DFT results

Ge(110) with top-site H termination (one H per top Ge atom) and 4.4 Br per nm² substituted for H, reaction H(surface) + HBr(g) → Br(surface) + H2(g), 1.36 nm^2 surface supercell | HSE06//r2SCAN+rVV10 (remark: r2SCAN+rVV10 missed its lab check on metals) | integral reaction energy at this coverage, averaged from zero coverage: -0.59 eV | mean energy change of the reaction on going from 2.2 nm⁻² to this coverage: -0.52 eV
TiO₂-terminated tetragonal SrTiO₃ (001), bare before modification, with 0.8 O/nm² substituted by 2 Br each, reaction O(surface) + 2 HBr(g) → 2 Br(surface) + H2O(g), 1.21 nm^2 surface supercell | HSE06//r2SCAN+rVV10 (remark: not checked against measurements) | integral reaction energy at this coverage, averaged from zero coverage: -2.02 eV